Calculated properties

Calculations on (111) cleavage through a layer of substitutional W on Cu sites in Cu (space group Fm-3m, No. 225) (4.52 W atoms/nm² (1 per 4 primitive surface cells), charge-neutral supercell, cleaved between atomic layers 2.06 Å apart) with r²SCAN (remark: this method missed its lab check) yield a change in relaxed ideal work of fracture per W atom (energy at the new surface minus that in the bulk, negative if embrittling) of 0.34 eV and a relative change in relaxed W_sep vs. the pure crystal of 7.7 %.